DFT results

crystal & space group & case & theory & remark & result \\
\hline
NbPtAg4 & P2/m & - & HSEsol & - & calculated band gap 0.00 eV \\
SnGeSi2O8 & P2 & neutral Si vacancy (site 2 of 2), 24-atom cell, from the pure elements & LAK & doubtful: it includes the strain energy of another functional's geometry & formation energy 13.99 eV \\
Mn2InTaO6 & R3, #146 & F atom occupying an O lattice site (site 1 of 2), 1-in-24 replacement & PBEsol+DMFT & - & largest lasting moment of a d shell in the paramagnet 4.844 μB; largest instantaneous moment of a d shell 4.860 μB \\
Pd2AsTe(010) slab & P21/c, #14 & film thickness 9.7 Å & AM05 & - & work function 4.74 eV \\